We ran GGA-PBEsol on the band of the rock of CH3 bonded to N (mixed with the antisymmetric deformation of CH3 bonded to N; the highest in wavenumber of 3 such; 2 modes per cell) at the reacting site before the step N-Hf(NH2)(NMe2)2* + NH3 → N-Hf(NH2)2(NMe2)* + HNMe2 (earlier: Hf(NMe2)4 binds at N-H and loses NMe2 as HNMe2, then NH3 replaces the grafted group's NMe2 with NH2, releasing HNMe2) on β-Si3N4(0001) with 6.0 NH2 and 6.0 NH per nm² (1.5 nm² cell) (remark: not checked against measurements; rough, from few k-points) and found that its IR intensity per cell summed over both in-plane directions is 78 km/mol.

We ran r2SCAN+rVV10 on the band of the antisymmetric Ru-C stretch of C bonded to O and Ru (mixed with the skeletal bend at C bonded to three C and Ru; 2 modes per cell) at the reacting site after the step Ru(dmbd)(CO)3 → Ru(dmbd)(CO)2* + CO* (dmbd = 2,3-dimethylbutadiene) on bare Al(111) (1.1 nm² cell) (remark: not checked against measurements; the product may have lower forms) and found that its infrared intensity I⊥ (per cell, field perpendicular to the surface plane) is 5.4 km/mol.